DFT results

tetragonal Ti2SiAs3 in P-4m2, #115, neutral O_i, pure-element reservoirs, 24-atom supercell by PBEsol => defect formation energy -1.61 eV
CdZn5SSe5 in P3m1, neutral Se vacancy (site 5 of 5), 36-atom cell, from the pure elements by MS-B86bl (remark: doubtful: it includes the strain energy of another functional's geometry) => defect formation energy 3.10 eV
tetragonal ScTi2Ru3 in P4/mmm, #123, neutral Ti_Ru (next to 6 Ru, 4 Sc and 4 Ti), pure-element reservoirs, 54-atom supercell by HSE06 (remark: doubtful: it includes the strain energy of another functional's geometry) => defect formation energy 2.41 eV
tetragonal SrMoNiP2 in I-4m2, #119, neutral V_Sr, pure-element reservoirs, 25-atom supercell by HSE06 (remark: doubtful: it includes the strain energy of another functional's geometry) => defect formation energy 2.85 eV